ferroelectric LiNbO₃ [#161], Pb dopant on a Nb site by DD-RSH-CAM (remark: this charge state isn't settled) → shortest Pb–O bond length, q = -3 2.28 Å, magnitude of the Pb displacement from its lattice site for defect charge -3 0.09 Å